Ba3Ga2 (space group P4/mbm), neutral Kr interstitial, 30-atom cell by GAM => near-Fermi-level density of states (DOS, window half-width ≈ 0.4 eV) 1.214 states/eV per atom
La3RhAg2In3 (space group P31m, no. 157) by WC => near-Fermi-level density of states (DOS, window half-width ≈ 0.4 eV) 0.897 states/eV per atom
HfNbTe4 (space group P-3m1, no. 164), point defect Ta(Nb), 1-in-4 replacement by rMS-RPBEl => near-Fermi-level density of states (DOS, window half-width ≈ 0.4 eV) 0.458 states/eV per atom
Ba2CuAgAs2 (space group Amm2, no. 38) by LDA => near-Fermi-level density of states (DOS, window half-width ≈ 0.4 eV) 0.106 states/eV per atom